Calculated properties

| formula | system | theory | remark | result |
|---|---|---|---|---|
| low-density a-InGaZnO$_4$ model with ρ = 5.53 g·cm⁻³ | In atom (bonded to 6 O; to 5 O without the defect; 2.50 Å from the defect) at interstitial H (charge -1; as a hydroxyl; nearest metals In at 2.5 Å, Ga at 2.5 Å, Ga at 2.6 Å, Zn at 2.6 Å and In at 3.1 Å) | LAK on r2SCAN geometries | such values missed their lab check, which had only other elements; a learned potential made the glass; metals trap two of the electrons, and in HSE06 such forms are almost never as stable as charge +1; includes a lasting rearrangement of the glass | ¹¹⁵In C_Q 176 MHz |
| amorphous indium gallium zinc oxide with an atomic ratio of In:Ga:Zn = 10:1:1 | In atom (bonded to 6 O; 3.53 Å from the defect) at an O vacancy (charge +2; the missing O was bonded to 3 In; nearest metals In at 1.9 Å, In at 2.2 Å, In at 2.6 Å, In at 3.5 Å and In at 3.7 Å) | HSE06 on r2SCAN geometries | such values missed their lab check, which had only other elements; a learned potential made the glass; the structure isn't a minimum in HSE06; includes a lasting rearrangement of the glass | ¹¹⁵In C_Q -217 MHz |
| amorphous In2O3 | In atom (bonded to 5 O and 1 H; to 5 O without the defect; 1.87 Å from the defect) at interstitial H (charge -1; as H on metal; nearest metals In at 1.9 Å, In at 1.9 Å, In at 2.7 Å, In at 2.7 Å and In at 3.4 Å) | LAK on r2SCAN geometries | such values missed their lab check, which had only other elements; a learned potential made the glass; usually not the lowest form at this charge; includes a lasting rearrangement of the glass | ¹¹⁵In C_Q 151 MHz |
| amorphous indium gallium zinc oxide with an atomic ratio of In:Ga:Zn = 4:2:3 | In atom (bonded to 6 O; 2.55 Å from the defect) at an O vacancy holding one H (charge +1; as H on metal; the missing O was bonded to 2 In and 2 Zn; nearest metals Zn at 1.8 Å, Zn at 1.9 Å, In at 2.0 Å, In at 2.6 Å and In at 3.7 Å) | LAK on r2SCAN geometries | such values missed their lab check, which had only other elements; a learned potential made the glass | ¹¹⁵In C_Q -223 MHz |
| amorphous In-Ga-Zn oxide (In:Ga:Zn = 5:1:3) | In atom (bonded to 5 O at 2.03 to 2.28 Å), defect-free, quenched sample 3 | HSE06 on r2SCAN geometries | such values missed their lab check, which had only other elements; a learned potential made the glass | ¹¹⁵In C_Q 189 MHz |
| amorphous indium gallium zinc oxide with an atomic ratio of In:Ga:Zn = 3:1:1 | In atom (bonded to 6 O; 2.79 Å from the defect) at interstitial H (charge +1; as a hydroxyl; nearest metals In at 2.6 Å, Zn at 2.7 Å, In at 2.7 Å, Ga at 2.7 Å and In at 2.8 Å) | r2SCAN | such values missed their lab check, which had only other elements; a learned potential made the glass | ¹¹⁵In C_Q -92 MHz; quadrupolar asymmetry 0.62 |